a-InGaZnO4 (low density, 5.53 g/cc), O atom (bonded to 1 In and 2 Ga; 3.73 Å from the defect) at interstitial H (charge -1; as a hydroxyl; nearest metals Zn at 2.5 Å, Zn at 2.5 Å, In at 2.6 Å, Ga at 2.7 Å and Ga at 2.9 Å) | r²SCAN (remark: not checked against measurements; a learned potential made the glass; metals trap two of the electrons, and in HSE06 such forms are almost never as stable as charge +1; without the cell's charged background, about 0.2 eV higher per unit of positive charge; with the core hole its sign may differ) | initial-state contribution to the O 1s binding energy shift from the average over O atoms in the defect-free film 0.18 eV | initial-state O 1s core-level shift (CLS) from the same atom's binding energy in the pristine structure -0.19 eV